Calculated properties

Calculations on one carbon atom introduced into the amorphous Ta4N structure (one cell, highest saddle on the easiest endless route, nearby Ta at 2.01, 2.02, 2.11, 2.20 Å, excluding ZPE) with PBEsol on rescaled r2SCAN geometries (remark: not checked against measurements; a cell of the glass isn't fully settled; the settled glass's own saddles weren't calculated, which makes the barrier unsure; for H in metallic glasses such barriers are mostly above the measured ones; a learned potential made the glass) yield an activation energy of permeation (per atom, from diamond) of 0.88 eV.
With r²SCAN, we obtain for an extra O atom in amorphous WSi2 (in one cell, at the highest saddle of the easiest endless path, with nearby atoms Si 1.71, Si 1.97, W 2.24 Å away, without zero-point energy) (remark: not checked against measurements; the glass itself settled at a saddle, which makes this unsure; for H in metallic glasses such barriers are mostly above the measured ones; a learned potential made the glass) an activation energy of permeation (per atom, from triplet O2 gas) of -0.31 eV.
Calculations on an extra S atom in amorphous W2N (in one cell, at the highest saddle of the easiest endless path, with nearby atoms W 2.28, W 2.28, W 2.32, W 2.36, N 2.40, N 2.58, W 2.86 Å away, without zero-point energy) with RPBE on rescaled r2SCAN geometries (remark: not checked against measurements; an unconverged hop may be higher; for H in metallic glasses such barriers are mostly above the measured ones; a learned potential made the glass) yield an activation energy of permeation (per atom, from triplet S2 gas) of 1.99 eV.
With PBEsol on rescaled r2SCAN geometries, we obtain for an extra F atom in amorphous Ru37Ta37N26 (in one cell, at the highest saddle of the easiest endless path, with nearby atoms Ta 2.09, Ta 2.17, N 2.40 Å away, without zero-point energy) (remark: not checked against measurements; for H in metallic glasses such barriers are mostly above the measured ones; a learned potential made the glass) an activation energy of permeation (per atom, from F2 gas) of -1.18 eV and an activation energy of diffusion of 2.78 eV.